Simulation summary

Q: What does HSE06+D3(BJ) give for neutral antisite Zr on the Br sublattice (Zr_Br) in ordered ZrBr1.5Cl1.5 (space group #189) (24-atom supercell, referenced to the pure elements) (remark: doubtful: it includes the strain energy of another functional's geometry)?
A: The energy of formation is 5.9 eV.

Task: estimate the MACE-MPA-0 (machine-learned potential) result for a neutral vacant O site (Va_O) (site 3 of 8) in ordered Ba0.25Sr0.75ZrO3 (space group #6) (40-atom supercell, referenced to the pure elements).
Answer: energy of formation 5.9 eV

Task: estimate the DFT-r2SCAN result for a neutral Pb vacancy (next to 2 Se and 4 Te) in Pb6SSe2Te3 (space group P1) (24-atom cell, from the pure elements) (remark: doubtful: it includes the strain energy of another functional's geometry).
Answer: energy of formation 1.9 eV

Task: estimate the DFT-HSE06 result for a neutral vacant Hg site (Va_Hg) in HgGa2S2Se2 (space group #1) (35-atom supercell, referenced to the pure elements).
Answer: energy of formation 2.4 eV

Task: estimate the AM05 result for neutral antisite B on the Ni sublattice (B_Ni) in Cr2NiB2 (space group #127) (40-atom supercell, referenced to the pure elements) (remark: doubtful: it includes the strain energy of another functional's geometry).
Answer: energy of formation 1.0 eV

Task: estimate the TM result for neutral interstitial O (O_i) in SrTeO4 (space group #88) (24-atom supercell, referenced to the pure elements) (remark: doubtful: it includes the strain energy of another functional's geometry).
Answer: energy of formation 1.3 eV

Q: What does PET-OMat-S (machine-learned potential) give for a neutral Mg vacancy (8-fold site) in Mg3La4Zn (space group P4/mmm) (32-atom cell, from the pure elements)?
A: The energy of formation is 1.2 eV.

Q: What does DFT-PBEsol give for neutral antisite Sb on the Sr sublattice (Sb_Sr) in SrSb2Se4 (space group #43) (28-atom supercell, referenced to the pure elements)?
A: The energy of formation is 4.3 eV.

Q: What does rVV10 give for a neutral vacant Nb site (Va_Nb) in 2H-NbTe2 (Te-rich limit, 24-atom supercell)?
A: The energy of formation is 1.0 eV.

Task: estimate the DFT-HSE06 result for a neutral vacant Ge site (Va_Ge) in Ag2In2GeSe6 (space group #9) (44-atom supercell, referenced to the pure elements) (remark: doubtful: it includes the strain energy of another functional's geometry).
Answer: energy of formation 2.7 eV

Q: What does mBEEF give for a neutral N vacancy (site 3 of 4) in InAl2N2P (space group Cm) (36-atom cell, from the pure elements) (remark: doubtful: it includes the strain energy of another functional's geometry)?
A: The energy of formation is 3.6 eV.

Q: What does DFT-PBEsol give for a neutral vacant B site (Va_B) (site 5 of 6) in B3P2Sb (space group #156) (48-atom supercell, referenced to the pure elements) (remark: doubtful)?
A: The energy of formation is 3.1 eV.

Q: What does DFT-PBEsol give for a neutral vacant Te site (Va_Te) (site 3 of 3) in Ba2GaTe4 (space group #11) (28-atom supercell, referenced to the pure elements) (remark: doubtful)?
A: The energy of formation is 1.0 eV.

Task: estimate the SevenNet-l3i5 (machine-learned potential) result for neutral antisite Bi on the Au sublattice (Bi_Au) in AuSnBi (space group #216) (24-atom supercell, referenced to the pure elements).
Answer: energy of formation 0.7 eV

Task: estimate the rev-vdW-DF2 result for a neutral vacant Sr site (Va_Sr) in ordered SrPd2Ga1.5Al0.5 (space group #115) (40-atom supercell, referenced to the pure elements) (remark: doubtful: it includes the strain energy of another functional's geometry).
Answer: energy of formation 3.1 eV

Task: estimate the DFT-r2SCAN result for a neutral interstitial O atom (O_i) in BaHSI (space group #186) (32-atom supercell, referenced to the pure elements).
Answer: energy of formation -1.0 eV